DFT results

crystal  symmetry  case  theory  remark  result
the reaction BH3* → BH2* + H* on Cu(111)  -  -  optB88-vdW//rev-vdW-DF2  the same calculation in rev-vdW-DF2 missed its lab check  activation energy from the adsorbed reactant 0.67 eV; transition-state level on the energy profile, with the gas-phase reactant as zero -0.62 eV
surface-hydroxylated (0001) α-Al2O3 (areal density of bridging OH = 15.3 nm⁻²)  -  Ga atom (in C4H10Ga; bonded to 2 C, and to 2 O of the surface) of the adsorbed product of the step O-H* + GaEt3 → O-GaEt2* + C2H6, surface concentration Γ = 0.73 nm⁻²  HSE06 ΔSCF on r2SCAN+rVV10 geometries  not checked against measurements; the product may have lower forms  core-level Ga 2p3/2 binding-energy shift (relative to Ga bonded to 3 C in gaseous GaEt3) -2.03 eV
thermal ALD of Mo3Si on Si-terminated Mo3Si(110) from MoCl4, then SiH3N(CH3)2  -  doses: 10 Pa for 2 s then 100 Pa for 10 s, with 5 s purges  a mean-field microkinetic model on rev-vdW-DF2 (worse than guessing on published processes)  this model missed its lab check; some by-products' volatility is assumed; saturation is unsure, as dense layers rebuild the surface; self-limited growth, off the film's composition, with solid C favoured  net Mo loading per cycle at T = 100 °C 1.9 atoms/nm²; net Si loading per cycle at T = 100 °C 3.8 atoms/nm²
clean (111) surface of iridium  -  adsorbed product of the step N2H4 → NHNH2* + H* (N2H4 dissociates at a bond to H), surface concentration Γ = 0.98 nm⁻²  r2SCAN on r2SCAN+rVV10 geometries  the product may have lower forms  electron work function (EWF) with adsorbate 4.33 eV
the gas-phase dissociation S2Cl2 → SSCl + Cl  -  parent molecule: disulfur dichloride  CCSD(T)//ωB97X-D3(BJ)  not checked against measurements  bond dissociation energy at 0 K 2.09 eV
bare Ru(0001)  -  band of the symmetric Ru-F stretch of F bonded to three Ru (one mode per cell) at the reacting site after the step MoF6 → MoF5* + F*, 1.0 nm² cell  PBEsol  not checked against measurements; the product may have lower forms  infrared intensity per cell for polarization perpendicular to the surface 5.3 km/mol
α-quartz SiO2  P3221  interstitial Li, charge 0, spin 1/2, about C1 symmetry, nucleus: O with 2 Si at 1.61 to 1.63 Å, 3.29 Å from the atom with the most spin  HSE06  this charge is never the stable one; its structure isn't quite that of the measured centre  ¹⁷O hyperfine coupling (A_xx + A_yy + A_zz)/3 -14.3 MHz; oxygen-17 anisotropic hyperfine constant b, defined by A∥ = a + 2b -2.07 MHz; ¹⁷O quadrupole coupling constant -5.55 MHz; quadrupole asymmetry parameter 0.19; net spin within the atom's Voronoi cell 0.027 electrons; site-projected net spin of s character (PAW sphere) 0.002 electrons
B32 LiAl  -  relaxed using the r2SCAN functional  HSE06 + Boltzmann transport with a constant relaxation time  the same calculation in r2SCAN missed its lab check on Hall coefficients for a constant mean free path; the mean Hall coefficient's sign depends on the scattering that is assumed  ordinary R_H (295 K, B → 0) 50.8 ×10⁻¹⁰ m³/C
the gas-phase dissociative ionization e⁻ + Ga(AsH3) → Ga⁺ + AsH3 + 2 e⁻  -  -  B2GP-PLYP-D3(BJ)//ωB97X-D3(BJ)  not checked against measurements  thermochemical onset at 0 K 6.16 eV
Si46N32C26H28 model of a-SiCN:H at 21 at% H  -  reaction Si-H + H2O → Si-OH + H2 of one molecule with one Si-H bond, attack at Si bearing 1 H, 1 N and 2 C, leaving H attached to 1 Si, at one 1.49 Å bond selected for a low-energy TS  rev-vdW-DF2 on r2SCAN+rVV10 geometries  the same calculation in r2SCAN+rVV10 missed its lab check on reaction energies; the glass is a bond-switching model; this glass's gap and easiest reactions may be those of defects  overall reaction energy from the separated molecule and glass to the reacted glass and gaseous by-product (negative if exothermic) -0.99 eV
(0001) face of AlN with three quarters of its outermost aluminum atoms bound to NH2 and the remainder to NH3  -  F atom (in C4HF5; bonded to C; F-C 1.39 Å; one of 3 alike) of reacted hexafluorobutadiene (split into C4HF5 (with H from the slab, on N) and F (with no bond to the surface)), surface concentration Γ = 1.00 nm⁻²  r2SCAN+rVV10  the slab has an unscreened polarization field; other products may be lower  height h above the top non-H atom of the adsorbate-free slab 2.0 Å
a-In2O3  -  O atom (of a hydroxyl; neighbours In at 2.20 Å (which has 6 O), In at 2.21 Å (5 O), In at 2.36 Å (5 O); H at 0.989 Å; 0.99 Å from the defect) at interstitial H (charge -1; as a hydroxyl; nearest metals In at 2.2 Å, In at 2.4 Å, In at 2.5 Å, In at 3.0 Å and In at 3.4 Å)  r2SCAN ΔSCF  a learned potential made the glass; it may ionize in a larger cell; metals trap two of the electrons, and in HSE06 such forms are almost never as stable as charge +1; without the cell's charged background, about 0.2 eV higher per unit of positive charge  O 1s binding energy relative to the average for oxygen in the defect-free film 1.25 eV
amorphous oxide with a metal composition of In:Ga:Zn = 5:1:6  -  In atom (bonded to 5 O at 2.06 to 2.22 Å), defect-free quenched configuration #3  r2SCAN with semicore states  such values missed their lab check, which had only other elements; a learned potential made the glass  ¹¹⁵In nuclear quadrupole coupling constant (C_Q) 140 MHz
amorphous In-Ga-Zn oxide (In:Ga:Zn = 1:2:1)  -  11 O atoms (those within 4 Å of the defect) at an O vacancy (charge +2; the missing O was bonded to 2 Ga and 1 Zn; nearest metals Zn at 2.1 Å, Ga at 2.7 Å, Ga at 2.9 Å, Ga at 3.3 Å and Ga at 3.3 Å)  r²SCAN  not checked against measurements; a learned potential made the glass; includes a lasting rearrangement of the glass; without the cell's charged background, about 0.2 eV higher per unit of positive charge  mean initial-state ΔE_B(O 1s) relative to the same atoms with no defect -0.02 eV
4H-SiC  -  Ga_Si-H_i associate, 4H polytype, 0 charge state, C1 symmetry  HSE06 at r2SCAN's lattice  -  H–C bond length at the defect 1.100 Å
borophosphosilicate glass with three B and two P to 14 Si (modelled as Si28B6P4O75)  -  one Xe atom, at one cell's lowest site, centred 2.95 Å from the nearest atom of the undisturbed glass, closest contact Xe to O 3.20 Å  r2SCAN on r2SCAN+rVV10 geometries  not checked against measurements; the glass is a bond-switching model  ΔE_sol (free gas → dissolved state, negative if exothermic) 0.26 eV
clean (111) surface of rhodium  -  C atom (bonded to 3 H and C; 3.4 Å above the adsorbate-free surface's top heavy atom; one of 3 alike) of intact adsorbed Si(OEt)4, surface concentration Γ = 1.01 nm⁻²  r2SCAN ΔSCF on r2SCAN+rVV10 geometries  not checked against measurements  initial-state part of the C 1s shift (relative to C bonded to 3 H and C in gaseous Si(OEt)4, after adding the adsorbate-free surface's work function) 1.87 eV
rutile TiO2 with 1 Hf for Ti in 8 formula units  -  (110) film clamped to the lattice of RuO2, space group Cm  r2SCAN+rVV10  not checked against measurements; for one orientation of the dopants; its symmetry isn't settled  average bond length d_av of Ti 1.959 Å; shortest Ti bond length 1.877 Å; Ti-site ECoN 5.9; largest Ti displacement magnitude u_max from ideal positions 0.10 Å; average bond length d_av of Hf 2.054 Å; shortest Hf bond length 1.998 Å
substrate-free cubic CeO2 film (Fm-3m fluorite phase, (110) orientation, 8 cation layers)  -  1 H2O(ads) per side per cell, cell area 42 Å²  r2SCAN+rVV10  not checked against measurements; sensitive to the arrangement of H  average bond length in cation layer 1 from the surface with the higher vacuum level 2.275 Å; average bond length in cation layer 2 from the surface with the higher vacuum level 2.348 Å; average bond length in cation layer 3 from the surface with the higher vacuum level 2.350 Å; average bond length in cation layer 4 from the surface with the higher vacuum level 2.350 Å; average bond length in cation layer 5 from the surface with the higher vacuum level 2.350 Å; average bond length in cation layer 6 from the surface with the higher vacuum level 2.350 Å
splitting of surface-bound HF into fluorine and hydrogen adatoms on the (110) face of molybdenum precovered with 11.6 carbon atoms per square nanometer  -  surface cell area 1.12 nm²  harmonic transition-state theory on optB88-vdW//rev-vdW-DF2  the same calculation in rev-vdW-DF2 missed its lab check on clean surfaces' barriers; the layer has a lower arrangement that the search missed; the surface itself rearranges; counts from the reactant's rearranged layer; the search may have missed a lower arrangement of the layer; may include a further rebuilding of the surface; any barrier to entering the layer is left out  log10 γ (reaction probability per gas-phase collision with the surface, no blocking by the layer, 300 °C) -0.6
amorphous oxide with a metal composition of In:Ga:Zn = 4:2:3  -  O atom (bonded to 4 In at 2.16 to 2.26 Å), defect-free quenched configuration #2  HSE06 on r2SCAN geometries  such values missed their lab check; a learned potential made the glass  electric quadrupole coupling constant C_Q of the O-17 nucleus 2.59 MHz
Cl atom transfer from adsorbed SiBrCl to the Si-terminated NbSi2(10-12) surface, leaving SiBr*  -  -  r2SCAN+rVV10//rev-vdW-DF2  the same calculation in rev-vdW-DF2 missed its lab check  activation energy from the adsorbed reactant 0.30 eV
amorphous oxide of In and Ga in the atomic ratio 1:2  -  O atom (of a hydroxyl; neighbours Ga at 2.08 Å (which has 6 O), Ga at 2.09 Å (6 O), In at 2.26 Å (4 O); H at 0.969 Å; 0.97 Å from the defect) at interstitial H (charge -1; as a hydroxyl; nearest metals Ga at 2.3 Å, Ga at 2.5 Å, In at 2.7 Å, Ga at 2.9 Å and In at 3.1 Å)  HSE06 ΔSCF on r2SCAN geometries  a learned potential made the glass; metals trap two of the electrons, and in HSE06 such forms are almost never as stable as charge +1; without the cell's charged background, about 0.2 eV higher per unit of positive charge  O 1s binding energy relative to the average for oxygen in the defect-free film 1.66 eV
interstitial H in amorphous In-Ga oxide (In:Ga = 3:1)  -  180-atom sample no. 7, Fermi level at the conduction band minimum, against ½H2  DD-PBE0  a learned potential made the glass; not checked against measurements; includes a lasting rearrangement of the glass  most-stable-site formation energy (charge -1, OH plus two adjacent trapped electrons) 0.29 eV
rock salt ZnO with Ca on 50% of the cation sites  -  stress-free, one quasi-random Zn24Ca24O48 cell  r2SCAN+rVV10  -  volume per cation site 23.45 Å³
splitting of Ge(OH)2F-OSiH3 (model cluster for the oxide of SiGe) at its Ge–O bond by HF together with H3O⁺ in aqueous medium  -  3 extra explicit H2O, [preassociated etchant] = 1 M, associative mechanism  ωB97M-V/SMD//B3LYP-D4  this method missed its lab check  gas-phase electronic contribution to ΔG‡ at 25 °C 76.4 kJ/mol; implicit solvation contribution to the free energy barrier at 25 °C -30.6 kJ/mol; zero-point correction to the Gibbs free energy barrier at 25 °C -3.4 kJ/mol; ΔH_therm contribution to ΔG‡(25 °C) -0.2 kJ/mol; entropic component of the activation free energy (−TΔS, 25 °C) -2.1 kJ/mol
the MnP-type NiSi(010) / 4 atomic planes of hcp Ru(0001) / MnP-type NiSi(010) junction  -  listed from the bottom up, matched at 3:13:3 surface cells, strained by up to 2.8%, each crystal's close-packed rows turned from the last one's by 3° then 3°  LAK + Landauer transport  the same calculation in r2SCAN missed its lab check on sharp joins of pure metals; an idealized interface; a lower structure may exist  RA product 3.01 fΩ m²; average reflection probability R 62.1 %; Landauer–Büttiker conductance per unit area 0.2061 ×10¹⁵ S/m²
reaction WOF4(g) + e⁻ → WF4⁺(g) + O(g) + 2e⁻  -  -  CCSD(T)//ωB97X-D3(BJ)  not checked against measurements  thermochemical onset at 0 K 16.23 eV
neutral Mo atom interacting with a neutral Xe atom in vacuum  -  lowest state found, impact parameter b = 0, vs. E_cm  scalar-relativistic r2SCAN  not checked against measurements  closest-approach distance at 1000 eV 0.713 Å; closest-approach distance at 3000 eV 0.511 Å
amorphous In-Ga-Zn oxide (In:Ga:Zn = 1:1:4)  -  Zn atom (neighbours O at 1.84, 1.88 and 1.90 Å; nearest metal Zn at 2.79 Å; 2.88 Å from the defect) at interstitial H (charge +1; as a hydroxyl; nearest metals Zn at 2.3 Å, Ga at 2.5 Å, Zn at 2.5 Å, In at 2.6 Å and Zn at 2.9 Å)  HSE06 on r2SCAN geometries  such values missed their lab check; a learned potential made the glass; includes a lasting rearrangement of the glass  ⁶⁷Zn quadrupole coupling C_Q (eQV_zz/h) 57.3 MHz; η (EFG) 0.33
peroxide O-O dimer (self-trapped holes, defect charge +2) in amorphous In-Zn-O (1:2 In:Zn)  -  mean across valence-band-edge sites, ε_F at the CBM, defect-free film as reference  r²SCAN  a learned potential made the glass; not checked against measurements, and a related check on crystals missed  energy of formation for charge state +2 2.37 eV
gas-phase oxidative addition Ru(chd)(CO)2 + SiH2Cl2 → RuH(SiHCl2)(chd)(CO)2  -  chd: 1,3-cyclohexadiene  ωB97X-D3(BJ)  a species has a lower, rearranged form; the bond is only partly broken in the product  product Si-H distance for the bond that was broken 1.93 Å; Mayer bond order of the broken Si-H bond in the product 0.30; d(Ru–Si) of the new bond in the product 2.35 Å; Mayer bond order between the newly bonded Ru and Si atoms in the product 0.79; d(Ru–H) of the new bond in the product 1.63 Å; Mayer bond order between the newly bonded Ru and H atoms in the product 0.59